Simulation summary

Compound; Space group; Theory; Result
RhF6; Pnma; r2SCAN+rVV10; "largest sphere-integrated spin magnetic moment 1.31 μB; stabilization energy of the best altermagnetic state over the best competing magnetic state -5.1 meV per magnetic atom"
CuMnSeS; R3m; r²SCAN; largest sphere-integrated spin magnetic moment 4.00 μB